DFT results

hexagonal perovskite Ba<sub>5</sub>Ta<sub>4</sub>O<sub>15</sub>, r2SCAN-optimized structure
functional: an optimally tuned hybrid with spin-orbit coupling
calculated smallest valence-to-conduction band separation at the same k-point: 5.12 eV